DFT results

compound & system & functional & remark & result \\
\hline
sapphire (aluminum oxide) & tungsten at an interstitial site (Wᵢ), charge 0, atom: Al with 6 O at 1.82 to 2.21 Å and 1 W at 2.24 Å, 2.2 Å from the defect & HSE06 ΔSCF on r2SCAN geometries & such values missed their lab check, which had only other elements & ΔBE(Al 2p) vs. defect-free bulk -1.11 eV \\
AlN (aluminum nitride) & nitrogen monovacancy paired with a carbon substitutional on nitrogen (V(N)–C(N)), charge +2, atom: Al with 2 N at 1.83 Å and 1 C at 1.85 Å, 1.8 Å from the defect & HSE06 ΔSCF on r2SCAN geometries & such values missed their lab check, which had only other elements & ΔBE(Al 2p) vs. defect-free bulk 0.75 eV \\
a-Al₂O₃-coated a-SiO₂ & Al atom (bonded to 1 H at 1.68 Å and 4 O at 1.79 to 1.96 Å; bonded to the added H; 1.6 Å into the amorphous Al2O3 from the interface) at interstitial H (charge -1; 2.2 Å into the amorphous Al2O3 from the interface) in a stack & r2SCAN ΔSCF on HSE06 geometries & atoms' shifts narrowly missed their lab check; one small model of the interface; includes a wider rearrangement of the stack; the frozen core made Al's shifts 12% off in test molecules & Al 2p BE shift vs. the same atom without the defect -0.79 eV \\